Simulation summary

| compound | space group | system | method | remark | result |
|---|---|---|---|---|---|
| cubic InSb (indium(III) antimonide) | No. 216 | Si_In at the (111) intrinsic stacking fault, charge q = +1, vs. the same site in the bulk on the polar fault's lower-energy side | PBEsol on rescaled r²SCAN geometries (VASP) | not checked against measurements; the reference site may not be converged; uncertain by about 0.005 eV from the potential step across the fault | site energy ΔE in a hexagonal (h) stacking environment, 0.5 Å from the centre of the planar defect towards the cation-terminated face 0.005 eV; site energy E_site in hexagonal (ABA) stacking at a distance of 3.3 Å from the central plane of the fault in the anion-face direction 0.026 eV; site energy ΔE in a cubic stacking environment, 4.3 Å from the centre of the planar defect towards the cation-terminated face 0.000 eV |
| an isolated pair of neutral Kr and Pb atoms | - | lowest electronic state found | scalar-relativistic r²SCAN | - | E_HOMO at R = 1.4 Å -3.57 eV; E_HOMO at R = 1.5 Å -3.56 eV; E_HOMO at R = 1.6 Å -3.54 eV; E_HOMO at R = 1.8 Å -3.54 eV; E_HOMO at R = 2 Å -3.59 eV; E_HOMO at R = 2.2 Å -3.67 eV |
| gaseous WCl4(OH)⁻ | - | triplet, anion of: tetrachloro(hydroxo)tungsten | ωB97X-D3(BJ) | - | shortest center-to-ligand W-Cl distance 2.302 Å; longest W–Cl distance from the central atom to a ligand 2.429 Å; interatomic distance d(W-O) 1.888 Å; minimum bond angle θ(Cl–W–Cl) 91 deg; maximum Cl-W-Cl angle 176 deg; Cl-W-O bond angle (min.) 85 deg |
| amorphous gallium-zinc oxide (5:1 Ga:Zn) | - | O atom (bonded to 3 Ga; 3.85 Å from the defect) at interstitial H (charge +1; as a hydroxyl; nearest metals Zn at 2.4 Å, Ga at 2.6 Å, Ga at 2.6 Å, Zn at 2.8 Å and Zn at 2.8 Å) | HSE06 on r²SCAN geometries | such values missed their lab check; a learned potential made the glass | ¹⁷O quadrupole coupling C_Q (eQV_zz/h) 5.32 MHz |
| a-SiO2 functionalized with OH at 4.1 groups/nm² | - | O atom (in C3H7AlO; bonded to C and Al; accepting an H bond from O) of the adsorbed product of the step O-H* + O-AlMe(OiPr)* → (O)2Al(OiPr)* + CH4 (earlier: AlMe2(OiPr) monomer binds at O-H and loses Me as CH4), adsorbed at an areal density of 0.69/nm² | r²SCAN+rVV10 | one small patch, and a learned potential made the glass; the surface is metastable, as it has a lower form; the product may have lower forms | interatomic distance between bonded O and C atoms 1.43 Å; interatomic distance between bonded O and Al atoms 1.71 Å; H···A distance as acceptor A in O–H···A 1.85 Å; Δz above the uppermost heavy atom of the adsorbate-free surface 1.4 Å |
| W on Ga's site with added H near the interface of amorphous HfO2 on amorphous InGa3Zn2O8 | - | 5.8 Å into the amorphous InGa3Zn2O8 from interface 1 | HSE06 | one site in one model | M_tot (spin) for charge state +4 0.00 μ_B |
| amorphous InGaZnO4 with a low mass density of 5.24 g cm⁻³ | - | In atom (bonded to 5 O; 3.60 Å from the defect) at an O vacancy (charge 0; the missing O was bonded to 1 In, 1 Ga and 1 Zn; nearest metals Ga at 1.5 Å, Zn at 1.7 Å, In at 2.3 Å, Zn at 3.0 Å and Zn at 3.2 Å) | LAK on r²SCAN geometries | such values missed their lab check, which had only other elements; a learned potential made the glass; the structure isn't a minimum in HSE06 | ¹¹⁵In NQCC (C_Q) -166 MHz |
| clean (110) facet of Mo | - | inhibitor layer of benzenethiol (bound by PhSH → C6H5* + S* + ½ H2), slab cell with a surface area of 1.54 nm² | optB88-vdW//r²SCAN+rVV10 | r2SCAN+rVV10 missed its lab check on layers' densities and losses; the first product reacted further; this form may be reached only by further steps | saturation coverage, until sites run out or further molecules gain over 2.0 eV less than the first 2.0 molecules per nm² |
| uncovered (0001) face of ruthenium | - | band of the skeletal bend at Ru bonded to C and 9 Ru (mixed with the skeletal bend at CH2 bonded to C and three Ru; antisymmetric Ru-C stretch of CH2 bonded to C and three Ru; one mode per cell) at the reacting site before the step Et* + H* → C2H6 (earlier: C2H6 dissociates at a bond to H), A_cell = 1.0 nm² | r²SCAN+rVV10 | such values missed their lab check in r2SCAN+rVV10 | harm. freq. 332 1/cm; ω_harm (D in place of H) 281 1/cm |
| slab model of the orthorhombic Pca21 HfO2 (111) surface (free-standing, 5 cation layers) | - | c as polar axis, N and F replacing O on the (+) and (−) surfaces respectively, 1 each per 45 Å² cell | r²SCAN+rVV10 | not checked against measurements; the k-mesh can miss a band edge | χ (bulk CBM, P⁺ surface) 1.91 eV; EA (bulk band edge, negative polar face) 2.29 eV |
| SrMg2 Laves phase | - | r2SCAN-relaxed structure | r²SCAN + Boltzmann transport with a constant mean free path | this method missed its lab check | n_H(295 K) from the magnitude of the mean Hall coefficient 0.795 ×10²² cm⁻³; Hall-effect mobility at 295 K per nm of carrier mean free path 3.86 cm²/(V s) |
| first transition state in the aqueous cleavage of the Si-Si bond of Si(SiH3)2(OH)-SiH3 (a cluster model of silicon) by HF2⁻ | - | no further explicit waters, etchant at 1 mol/L, associative path; at this point: Si-F forms and H transfer | B3LYP-D4/C-PCM | - | d(Si–Si) for the bond to the leaving group 2.370 Å; imaginary frequency magnitude 141 1/cm; length of the forming Si–F bond 2.326 Å; bond angle between the attacking and departing groups 173 deg |